When Ta2NbC3 in P-6, hexagonal (on the lattice of Ta2NbN3) is calculated with revPBE, the near-Fermi-level density of states (DOS, window half-width ≈ 0.2 eV) is 0.714 states/eV per atom.
When Mo2S2TeSe in P3m1 (+1% uniaxial strain along [11-20]) is calculated with HSE06@PBE, the computed minimum direct energy gap is 1.440 eV.
We ran Stillinger-Weber (force field) on Cd4HgTe5 in Imm2, orthorhombic and found that its Hill-averaged shear modulus GH is 18.73 GPa, its VRH Young's modulus is 49.00 GPa, its Poisson's ratio (Voigt–Reuss–Hill average) is 0.308, its aggregate compressional wave velocity VP is 3.272 km s⁻¹, its transverse wave speed cT in a polycrystalline solid is 1.723 km s⁻¹ and its elastic-constant Debye temperature TD is 177.2 K.
When Ga3Al5As8 in P3m1, trigonal (+2.4% biaxial strain in the (11-20) plane, other dimensions held) is calculated with PBE0@PBE, the computed E_gap is 1.98 eV.
We ran GW (G0W0 from PBE) on wurtzite aluminum nitride in P63mc, hexagonal and found that its computed E_gap is 5.79 eV. In the lab, it shows a band gap of 6.2 eV (2H, direct).
When L12 ScPd3 in Pm-3m is calculated with PET-MAD-S 1.6 (machine-learned potential), the bulk modulus B is 136 GPa.
We ran PET-OMAD-S (machine-learned potential) on AuCuAl2 in P-3m1, trigonal and found that its E_form is -0.21 eV atom⁻¹.
We ran HSE on a sheet of Al2TeSe (remark: doubtful) and found that its IP is 6.04 eV.
We ran PBE0 on YAlN2 in P3m1, trigonal and found that its computed minimum direct energy gap is 4.325 eV.
We ran PET-OMat-S (machine-learned potential) on K5Cl4I in R-3m, rhombohedral and found that its stiffness matrix element C44 is 11.08 GPa, its Poisson's ratio (Voigt–Reuss–Hill average) is 0.257, its aggregate compressional wave velocity VP is 3.412 km s⁻¹, its transverse wave speed cT in a polycrystalline solid is 1.950 km s⁻¹ and its elastic-constant Debye temperature TD is 197.2 K.
We ran r²SCAN+D3(BJ) on SnSSe in Cm (+2% biaxial strain in the (001) plane) and found that its mean atomic volume is 25.3 Å³ per atom.
We ran GGA-PBEsol on GaAl3O6 in Cm and found that its minimum distance from Al to its nearest neighbors is 1.778 Å and its d_max from Al to its first coordination shell is 2.019 Å.